Computed values

When monoclinic Pt2TeSSe2 in C2/m is calculated with LDA (remark: doubtful: it includes the strain energy of another functional's geometry), the energy of mixing ΔE_mix (reference states: PtSSe and PtTeSe, both in space group P2/m) is 30.56 meV/atom.